Calculations on Mo(CO)6 adsorbed on a full inhibitor layer of butanoic acid (bound by nPrCOOH + OH* → C4H7O2* + H2O; 3.4 per nm²) on amorphous SiO2 with 4.1 OH per nm² (1.45 nm² cell, gas at 10 Pa) with transition-state theory on optB88-vdW//r²SCAN+rVV10 (remark: not checked against measurements; one patch of a glass that a learned potential made; the slab has a lower form; with estimated vibrations) yield a log10 of the equilibrium site occupancy (fraction of sites) by the intact molecule at 250 °C, neglecting reactions of -6.2. Calculations on MoCl5 adsorbed on a full inhibitor layer of bis(dimethylamino)dimethylsilane (bound by SiMe2(NMe2)2 → SiC4H12N* + C2H6N*; 1.3 per nm²) on clean tungsten (110) surface (lateral cell area 1.48 nm², under 10 Pa of gas) with transition-state theory on r²SCAN+rVV10 (remark: not checked against measurements; the adsorbed precursor is ionized, so this holds only at about one per cell; with estimated vibrations) yield a log10 of the equilibrium site occupancy (fraction of sites) by the intact molecule at 400 °C, neglecting reactions of 0.0.